Calculated properties

[BLYP] triclinic Ni3Pd3SnSr2 in P1, no. 1: ΔHf = -0.35 eV atom⁻¹